DFT results

Q: What does r2SCAN give for MoMn3N in Pm-3m?
A: The ratio of absorption cross-section to particle volume for a small sphere suspended in water at wavelengths of 400 to 700 nm is 13 μm²/μm³ and the ratio of absorption cross-section to particle volume for a small sphere suspended in water at wavelengths of 700 to 1350 nm is 4.0 μm²/μm³.

Q: What does r2SCAN give for Mg14ZnSi in P-6m2?
A: The ratio of absorption cross-section to particle volume for a small sphere suspended in water at wavelengths of 400 to 700 nm is 5.4 μm²/μm³ and the ratio of absorption cross-section to particle volume for a small sphere suspended in water at wavelengths of 700 to 1350 nm is 1.5 μm²/μm³.

Q: What does r2SCAN give for hexagonal Sr2Pd12Si7 in P-6?
A: The ratio of absorption cross-section to particle volume for a small sphere suspended in water at wavelengths of 400 to 700 nm is 21 μm²/μm³ and the ratio of absorption cross-section to particle volume for a small sphere suspended in water at wavelengths of 700 to 1350 nm is 5.1 μm²/μm³.

Task: estimate the r2SCAN result for tetragonal HfPd7Ge2 in I4/mmm.
Answer: ratio of absorption cross-section to particle volume for a small sphere suspended in water at wavelengths of 400 to 700 nm 12 μm²/μm³ and ratio of absorption cross-section to particle volume for a small sphere suspended in water at wavelengths of 700 to 1350 nm 4.3 μm²/μm³

Q: What does r2SCAN give for orthorhombic YRh2Al10 in Cmcm?
A: The ratio of absorption cross-section to particle volume for a small sphere suspended in water at wavelengths of 400 to 700 nm is 11 μm²/μm³ and the ratio of absorption cross-section to particle volume for a small sphere suspended in water at wavelengths of 700 to 1350 nm is 3.6 μm²/μm³.

Task: estimate the r2SCAN+rVV10 result for orthorhombic ScSe3 in Cmcm.
Answer: ratio of absorption cross-section to particle volume for a small sphere suspended in water at wavelengths of 400 to 700 nm 18 μm²/μm³ and ratio of absorption cross-section to particle volume for a small sphere suspended in water at wavelengths of 700 to 1350 nm 1.2 μm²/μm³

Q: What does r2SCAN give for rhombohedral ZrNb2V9 in R-3m?
A: The ratio of absorption cross-section to particle volume for a small sphere suspended in water at wavelengths of 400 to 700 nm is 10 μm²/μm³ and the ratio of absorption cross-section to particle volume for a small sphere suspended in water at wavelengths of 700 to 1350 nm is 3.7 μm²/μm³.

Q: What does r2SCAN give for orthorhombic La5Au2Si2 in Cmce?
A: The ratio of absorption cross-section to particle volume for a small sphere suspended in water at wavelengths of 400 to 700 nm is 23 μm²/μm³ and the ratio of absorption cross-section to particle volume for a small sphere suspended in water at wavelengths of 700 to 1350 nm is 6.6 μm²/μm³.

Q: What does r2SCAN give for hexagonal Y10Ge3Si3 in P-62m?
A: The ratio of absorption cross-section to particle volume for a small sphere suspended in water at wavelengths of 400 to 700 nm is 15 μm²/μm³ and the ratio of absorption cross-section to particle volume for a small sphere suspended in water at wavelengths of 700 to 1350 nm is 4.6 μm²/μm³.

Q: What does r2SCAN+rVV10 give for orthorhombic YSe3 in Cmcm?
A: The ratio of absorption cross-section to particle volume for a small sphere suspended in water at wavelengths of 400 to 700 nm is 33 μm²/μm³ and the ratio of absorption cross-section to particle volume for a small sphere suspended in water at wavelengths of 700 to 1350 nm is 1.1 μm²/μm³.

Task: estimate the r2SCAN result for cubic Zr6Zn23As in Fm-3m.
Answer: ratio of absorption cross-section to particle volume for a small sphere suspended in water at wavelengths of 400 to 700 nm 12 μm²/μm³ and ratio of absorption cross-section to particle volume for a small sphere suspended in water at wavelengths of 700 to 1350 nm 4.7 μm²/μm³

Q: What does r2SCAN give for Ca3Cu2Ge4 in C2/m?
A: The ratio of absorption cross-section to particle volume for a small sphere suspended in water at wavelengths of 400 to 700 nm is 14 μm²/μm³ and the ratio of absorption cross-section to particle volume for a small sphere suspended in water at wavelengths of 700 to 1350 nm is 8.0 μm²/μm³.

Q: What does r2SCAN give for tetragonal SrPtGaGe2 in I-4m2?
A: The ratio of absorption cross-section to particle volume for a small sphere suspended in water at wavelengths of 400 to 700 nm is 16 μm²/μm³ and the ratio of absorption cross-section to particle volume for a small sphere suspended in water at wavelengths of 700 to 1350 nm is 5.7 μm²/μm³.

Task: estimate the r2SCAN result for Sc4CTe2Se in P2/m.
Answer: ratio of absorption cross-section to particle volume for a small sphere suspended in water at wavelengths of 400 to 700 nm 11 μm²/μm³ and ratio of absorption cross-section to particle volume for a small sphere suspended in water at wavelengths of 700 to 1350 nm 8.1 μm²/μm³

Q: What does r2SCAN give for monoclinic Ca3Cu2In4 in C2/m?
A: The ratio of absorption cross-section to particle volume for a small sphere suspended in water at wavelengths of 400 to 700 nm is 23 μm²/μm³ and the ratio of absorption cross-section to particle volume for a small sphere suspended in water at wavelengths of 700 to 1350 nm is 5.0 μm²/μm³.

Q: What does r2SCAN give for tetragonal YRhPt2 in P4/mmm?
A: The ratio of absorption cross-section to particle volume for a small sphere suspended in water at wavelengths of 400 to 700 nm is 14 μm²/μm³ and the ratio of absorption cross-section to particle volume for a small sphere suspended in water at wavelengths of 700 to 1350 nm is 4.6 μm²/μm³.